Computed values

r2SCAN predicts that a Ga atom (with a share of the trapped electrons; neighbours O at 1.85, 1.91 and 1.97 Å; nearest metal Ga at 2.40 Å; 1.56 Å from the defect) at an O vacancy with one H 2.2 Å away (charge -1; as H on metal; the missing O was bonded to 2 Ga and 1 Zn; the metals nearest to the vacant site are Ga at 1.4 Å, Ga at 1.6 Å, Zn at 2.4 Å, Ga at 2.7 Å and Zn at 3.1 Å) in amorphous oxide of Ga and Zn in the atomic ratio 5:1 (remark: such values missed their lab check; a learned potential made the glass; metals trap two of the electrons) has a quadrupole coupling C_Q of ⁷¹Ga of -26.3 MHz and a field-gradient asymmetry η of 0.43.
DD-RSH-CAM + a hydrogenic model with r2SCAN's band mass gives N-site Se (Se$_{\mathrm{N}}$) in ordered In$_{0.125}$Al$_{0.875}$N (Cm) (atomically ordered alloy, substitution at the 2a Wyckoff site, 4 neighbouring Al atoms, average site–Al distance 1.94 Å) (remark: this method missed its lab check) a transition level above valence band (+1/0) of 5.16 eV and a transition level below conduction band (+1/0) of 0.05 eV.